Calculated properties

| Compound | Space group | Functional | Remark | Formation energy [eV per atom] |
|---|---|---|---|---|
| Sc3PdGa3Ge2 | P-62m | PBEsol | - | -0.8 |
| IrCu2 | C2/m | r2SCAN+rVV10 | - | 0.2 |
| ordered HgSe0.5Te0.5 | P3m1 | PBEsol | - | -0.2 |
| BGa2As2Sb | P3m1 | r2SCAN | - | -0.2 |
| MgAuPdZn | F-43m | r2SCAN | - | -0.5 |
| GaSiCN | P3m1 | PBEsol+D3 | doubtful: it includes the strain energy of another functional's geometry | -0.6 |
| Lu2Sc3In2N7 | R3m | PBEsol | - | -1.4 |
| MgHe2TiF6 | Fm-3m | SevenNet-l3i5 (machine-learned potential) | - | -2.8 |
| LiTaOsSi | F-43m | PET-OMat-S (machine-learned potential) | - | -0.5 |
| SiC3O8 | C2 | PBEsol | - | -1.4 |
| OsTlOCl4 | C2/m | SCAN+rVV10 | - | -0.9 |
| ordered Si0.5Ge0.5S2 | I4_1/a | HSE06+D3(BJ) | - | -0.7 |